Calculated properties

[r²SCAN+rVV10] WNi3P4 (C2/m): density = 7.91 g/cm³, energy above competing phases = 122 meV/atom, cohesive energy = 5.05 eV/atom, states at Fermi level = 0.38 per eV per atom
[r²SCAN+rVV10] monoclinic ZnTiSb₂O₆ (Pc, no. 7): density = 5.63 g/cm³, energy above competing phases = 69 meV/atom, cohesive energy = 4.94 eV/atom
[DFT (r2SCAN)] orthorhombic ordered Ta₀.₂₅Nb₀.₇₅C (Cmmm, no. 65): density = 9.39 g/cm³, energy above competing phases = 13 meV/atom, cohesive energy = 7.87 eV/atom, states at Fermi level = 0.33 per eV per atom
[DFT (r2SCAN)] La3V4Fe3 (P63/mmc): density = 6.72 g/cm³, energy above competing phases = 297 meV/atom, cohesive energy = 4.22 eV/atom, states at Fermi level = 1.14 per eV per atom
[r²SCAN+rVV10] SnSe5 (P-1), no spin: density = 5.46 g/cm³, cohesive energy = 3.03 eV/atom
[DFT (r2SCAN)] orthorhombic ScFe₂Si₂ (Pbcm, no. 57): density = 5.37 g/cm³, energy above competing phases = -45 meV/atom, cohesive energy = 5.11 eV/atom
[DFT (r2SCAN)] cubic Sr₂RuH₆ (Fm-3m, no. 225): density = 4.29 g/cm³, energy above competing phases = -260 meV/atom, cohesive energy = 3.36 eV/atom [experimental value: density 4.25 g/cm³ (fluorite-type metal lattice)]
[DFT (r2SCAN)] tetragonal V₂GaSn (P4/mmm, no. 123): density = 7.23 g/cm³, energy above competing phases = 141 meV/atom, cohesive energy = 3.93 eV/atom, states at Fermi level = 0.50 per eV per atom